{"formula": "Na7Fe3O10", "sg": "C2/m", "xc": "r2SCAN+U", "largest atomic moment [μB]": 3.97, "magnetisation [T]": 0.00, "lead of parallel spins over the best other order [meV per magnetic atom]": -2}
{"formula": "CoSnWO6", "sg": "P42nm", "xc": "r2SCAN+U", "largest atomic moment [μB]": 2.61, "magnetisation [T]": 0.00, "lead of parallel spins over the best other order [meV per magnetic atom]": -2}
{"formula": "barium manganese fluoride (BaMnF4)", "sg": "Cmc21", "xc": "r2SCAN", "largest atomic moment [μB]": 4.17, "magnetisation [T]": 0.00, "lead of parallel spins over the best other order [meV per magnetic atom]": -25, "experiment": "ordered moment 4.8 μB (for Mn, neutron diffraction)"}
{"formula": "ZnMnV4O8", "sg": "I-4", "xc": "r2SCAN+U", "largest atomic moment [μB]": 4.00, "magnetisation [T]": 0.38, "lead of parallel spins over the best other order [meV per magnetic atom]": -22}
{"formula": "Nd2CuZn", "sg": "Pm-3m", "xc": "r2SCAN", "remark": "4f moments left out; the magnetic order is undecided", "largest atomic moment [μB]": 0.07, "magnetisation [T]": 0.04, "size of the spin polarisation at Fermi level [%]": 24, "lead of parallel spins over the best other order [meV per magnetic atom]": 2}
{"formula": "potassium tetrachloroferrate(III) (KFeCl4)", "sg": "I41/a", "xc": "r2SCAN+rVV10", "largest atomic moment [μB]": 3.80, "magnetisation [T]": 0.00, "lead of parallel spins over the best other order [meV per magnetic atom]": -3}
{"formula": "GdScTa2B6", "sg": "Pmc21", "xc": "r2SCAN", "largest atomic moment [μB]": 7.03, "magnetisation [T]": 0.00, "size of the spin polarisation at Fermi level [%]": 0.0, "lead of parallel spins over the best other order [meV per magnetic atom]": -1}
{"formula": "KCoCl3", "sg": "Pnma", "xc": "r2SCAN+U", "largest atomic moment [μB]": 2.66, "magnetisation [T]": 0.00, "lead of parallel spins over the best other order [meV per magnetic atom]": -60}